{"formula": "trigonal CoGa₅(BO₃)₆", "sg": "P3̄", "xc": "r²SCAN", "magnetic moment [μB/atom]": 0.0}
{"formula": "t-AlF₃", "xc": "r²SCAN", "magnetic moment [μB/atom]": 0.0}
{"formula": "monoclinic NaLiNd₇Al₃O₁₆", "sg": "Cm", "xc": "GW (G₀W₀@r2SCAN)", "remark": "4f levels left out", "calculated band gap [eV]": 4.6}
{"formula": "monoclinic CsZr₃Se₆ (cesium zirconium selenide)", "sg": "C2/m", "xc": "r²SCAN", "volume [Å³/atom]": 34}